| Formula | System | Method | Remark | Result |
|---|---|---|---|---|
| ferroelectric o-phase (Pca21) Hf0.5Zr0.5O2 (001) layer between two grounded W (110) contacts | 8 cation planes thick, ordered alloy, bcc W strained to fit the film, abrupt single-domain model, polarization counted from cubic fluorite, with 1/2 O removed and 1/2 F added for each outermost cation at its top interface, at the top electrode | r²SCAN+rVV10 | this method missed its lab check; includes any change in the interface's bonding | change in electron barrier height on polarisation reversal (pointing away from the electrode minus towards it) -0.37 eV; change in electron Schottky barrier height on polarization reversal, scaled to a thick film (P away from minus toward the electrode) -0.34 eV; effective interfacial screening length -0.027 Å |
| tetragonal (P4mm) BaTiO3(001) sandwiched between RuO2-terminated SrRuO3(001) electrodes under short-circuit conditions | 17 cation planes thick, ending in BaO, cubic perovskite SrRuO3 strained to fit the film, abrupt single-domain model, with Sr in place of all the outermost cations at its top interface, at the bottom electrode | RPBE on r²SCAN+rVV10 geometries | the same calculation in r2SCAN+rVV10 missed its lab check; sensitive to spin; a band edge may be pinned at the Fermi level; includes any change in the interface's bonding | change in electron barrier height on polarisation reversal (pointing away from the electrode minus towards it) 0.69 eV |
| wurtzite-phase GaN(0001) film with top and bottom CoAl(110) electrodes shorted together | t_FE = 8 cation layers, CoAl (CsCl type) strained to match the FE, single domain, abrupt metal/FE interfaces | PBEsol on r²SCAN+rVV10 geometries | the same calculation in r2SCAN+rVV10 missed its lab check; sensitive to spin; includes any change in the interface's bonding | change in electron barrier height on polarisation reversal (pointing away from the electrode minus towards it) -0.75 eV |
| a shorted capacitor of polar (Pca21) Hf0.5Zr0.5O2 (001) between Hf(0001) electrodes | 8 cation planes thick, ordered alloy, hcp Hf strained to fit the film, abrupt single-domain model, polarization counted from cubic fluorite | r²SCAN+rVV10 | this method missed its lab check; the electrode is strained by up to 5.1%; includes any change in the interface's bonding | change in electron barrier height on polarisation reversal (pointing away from the electrode minus towards it) -0.39 eV; change in electron Schottky barrier height on polarization reversal, scaled to a thick film (P away from minus toward the electrode) -0.35 eV; effective interfacial screening length -0.028 Å |
| a shorted capacitor of polar (Pca21) Hf0.5Zr0.5O2 (001) between O-ended RuO2(100) electrodes | 8 cation planes thick, ordered alloy, rutile RuO2 strained to fit the film, abrupt single-domain model, polarization counted from cubic fluorite | PBEsol on r²SCAN+rVV10 geometries | the same calculation in r2SCAN+rVV10 missed its lab check; sensitive to spin; includes any change in the interface's bonding | change in electron barrier height on polarisation reversal (pointing away from the electrode minus towards it) 1.46 eV |
| wurtzite-type AlN(0001) capacitor with C-terminated TiC(111) electrodes at zero bias | single-domain slab with 8 cation planes, TiC in the NaCl structure strained to fit it, atomically abrupt interfaces | PBEsol with a finer k-mesh on r²SCAN+rVV10 geometries | the same calculation in r2SCAN+rVV10 missed its lab check; includes any change in the interface's bonding | change in electron barrier height on polarisation reversal (pointing away from the electrode minus towards it) -2.40 eV |
| ferroelectric o-phase (Pca21) HfO2 (001) layer between two grounded Cu (111) contacts | sharp-interface monodomain model, 8 cation planes, fcc Cu strained to the film's in-plane cell, cubic fluorite reference for P | r²SCAN+rVV10 | this method missed its lab check; the electrode is strained by up to 5.3%; includes any change in the interface's bonding | change in electron barrier height on polarisation reversal (pointing away from the electrode minus towards it) -0.25 eV; change in electron Schottky barrier height on polarization reversal, scaled to a thick film (P away from minus toward the electrode) -0.23 eV; effective interfacial screening length -0.019 Å |
| a shorted capacitor of tetragonal (P4mm) BaTiO3 (001) between SrO-ended SrIrO3(001) electrodes | 17 cation planes thick, ending in TiO2, cubic perovskite SrIrO3 strained to fit the film, abrupt single-domain model | LDA on r²SCAN+rVV10 geometries | the same calculation in r2SCAN+rVV10 missed its lab check; a band edge may be pinned at the Fermi level; includes any change in the interface's bonding | change in electron barrier height on polarisation reversal (pointing away from the electrode minus towards it) 0.57 eV |